Calculated properties

Formula; Theory; Valence offset (film less substrate) [eV]; Conduction offset (film less substrate) [eV]
cubic RbBr(100) covered by cubic SrTe(100); r²SCAN+rVV10 with HSE06 band edges; 3.06; -0.107
P-3c1 Mg4Ta2O9(0001) on F-43m CdTe(111)B; r²SCAN+rVV10 with HSE06 band edges; -2.90; 1.70